Computed values

## reaction Ru(CH3)Cp(CO)2(g) + 14 H2O(g) → Ru(s) + 8 CO2(g) + 18 H2(g)
ωB97M-V with measured sublimation enthalpies results
remark: this method missed its lab check
change in enthalpy on reaction, ΔH, at 298 K: 4.51 eV

## the reaction 1/2 [RhCl(PF3)2]2(g) + 1/3 AlH3(N(CH3)3)(g) → Rh(s) + 1/3 AlCl3(g) + 1/3 N(CH3)3(g) + 2 PF3(g) + 1/2 H2(g)
CCSD(T) with measured sublimation enthalpies results
change in enthalpy on reaction, ΔH, at 298 K: -0.08 eV

## the reaction Mo((CH3)3CN)2(N(CH3)2)2(g) + 4 O2(g) → Mo(s) + 2 CH3C(CH2)CH3(g) + 4 CO2(g) + 7 H2(g) + 2 N2(g)
ωB97M-V with measured sublimation enthalpies results
remark: this method missed its lab check
change in enthalpy on reaction, ΔH, at 298 K: -15.64 eV

## reaction Ir(MeCp)(chd)(g) + 15/2 H2(g) → Ir(s) + C6H6(g) + 6 CH4(g), chd: 1,3-cyclohexadiene
CCSD(T) with measured sublimation enthalpies results
change in enthalpy on reaction, ΔH, at 298 K: -5.91 eV